Computed values

At the PBE level, PrZrFeGe4 (space group Cmcm) shows an enthalpy of formation of -0.52 eV/atom.
According to PBEsol, delta′-NbN (started as NiAs type) has an enthalpy of formation of -1.41 eV/atom. Experimentally, NbN (phase not stated) has a formation enthalpy of -56.2 kcal/mol (298 K).
At the LDA+SOC level, TiTaSiGe (space group Pmm2) (remark: doubtful: it includes the strain energy of another functional's geometry) shows an enthalpy of formation of -0.40 eV/atom.
According to PBEsol, RuCuAl2 (space group Cmmm) has an enthalpy of formation of -0.51 eV/atom.
At the LDA level, WSiGeO6 (space group P2) shows an enthalpy of formation of -2.16 eV/atom.
At the MACE-MPA-0 (machine-learned potential) level, Ga$_7$SbAs$_8$ (space group Pm) shows an enthalpy of formation of -0.26 eV/atom.
According to revTPSS, BeGeAs$_2$ (space group R3m) has an enthalpy of formation of -0.12 eV/atom.
At the LAK level, LaPbGe (space group P$\bar{6}$m2) (remark: doubtful: it includes the strain energy of another functional's geometry) shows an enthalpy of formation of -0.38 eV/atom.
At the PBE level, Mg$_6$Ni$_{16}$As$_7$ (space group Fm$\bar{3}$m) shows an enthalpy of formation of -0.35 eV/atom.
At the PBEsol level, LaAgTa$_2$O$_7$ (space group I$\bar{4}$m2) shows an enthalpy of formation of -2.70 eV/atom.
According to PBE, InGaPSb (space group P3m1) has an enthalpy of formation of -0.19 eV/atom.
At the optB88-vdW level, InGaNAs (space group P3m1) shows an enthalpy of formation of -0.12 eV/atom.
According to MACE-MPA-0 (machine-learned potential), GaNbTe$_4$ (space group P2/m) (remark: doubtful: it includes the strain energy of another functional's geometry) has an enthalpy of formation of -0.23 eV/atom.
At the r2SCAN level, In$_5$P$_3$As$_2$ (space group R3m) (remark: doubtful: it includes the strain energy of another functional's geometry) shows an enthalpy of formation of -0.37 eV/atom.
According to PET-MAD-S 1.6 (machine-learned potential), Cd2SSe (space group P63mc) has an enthalpy of formation of -0.79 eV/atom.
According to PBE+rVV10L, SnCdO$_2$ (space group P2$_1$/m) (remark: doubtful: it includes the strain energy of another functional's geometry) has an enthalpy of formation of -1.15 eV/atom.